DFT results

Compound; Case; Theory; Remark; Result
amorphous oxide of In and Ga in the atomic ratio 1:2; "O atom (bonded to 1 In and 2 Ga; 3.49 Å from the defect) at interstitial H (charge -1; as H on metal; nearest metals In at 1.8 Å, In at 2.0 Å, Ga at 2.7 Å, Ga at 2.9 Å and Ga at 3.0 Å)"; r²SCAN; "not checked against measurements; a learned potential made the glass; usually not the lowest form at this charge; without the cell's charged background, about 0.2 eV higher per unit of positive charge; with the core hole its sign may differ"; "initial-state O 1s binding-energy shift (relative to its element's mean in the defect-free film) -0.16 eV; initial-state O 1s binding-energy shift (relative to the same atom without the defect) -0.55 eV"
amorphous mixed oxide of indium, gallium and zinc in the atomic proportions 2:1:2; "In atom (neighbours O at 2.03, 2.13, 2.19 and 2.22 Å; H at 1.84 Å; nearest metal Zn at 3.12 Å; 1.84 Å from the defect) at an O vacancy holding one H (charge 0; as H on metal; the missing O was bonded to 2 In and 1 Zn; nearest metals Zn at 1.8 Å, In at 2.2 Å, In at 2.3 Å, Zn at 2.9 Å and Ga at 3.5 Å)"; r²SCAN; "a learned potential made the glass; it may ionize in a larger cell; this form is never the stable one in HSE06"; "net s spin on the atom (in its PAW sphere) 0.025 electrons; net p spin on the atom (in its PAW sphere) 0.022 electrons; net d spin on the atom (in its PAW sphere) 0.004 electrons"
Ga2O3 in the amorphous phase; hydroxyl's O at an O vacancy holding two H (charge +2); HSE06 ΔSCF on r2SCAN geometries; "a learned potential made the glass; without the cell's charged background, about 0.2 eV higher per unit of positive charge"; "core-level O 1s binding-energy shift (relative to its element's mean in the defect-free film, mean over 8 sites) 1.42 eV; core-level O 1s binding-energy shift (relative to its element's mean in the defect-free film, lowest of 8 sites) 0.74 eV; core-level O 1s binding-energy shift (relative to its element's mean in the defect-free film, highest of 8 sites) 2.11 eV"
initially clean SrO-terminated tetragonal SrTiO3(001) slab with 5.0 HCl per square nanometre adsorbed; 1.21 nm² cell; r2SCAN+rVV10; "a rebuilt layer, which a real surface needn't reach; from a provisional projection"; "mean Cl-Sr ICOHP (added Cl bonded to 3 Sr) -1.00 eV; mean Cl-Sr bond order ICOBI (added Cl bonded to 3 Sr) 0.14"